Simulation summary

Within SCAN, TiGaAl₂ (I4/mmm) is found to have a formation enthalpy of -0.47 eV atom⁻¹.